First-principles data

Within r2SCAN, the (10-10) surface of quartz-type BPO4 [P3121] is found to have a valence band maximum below the vacuum level of 9.36 eV.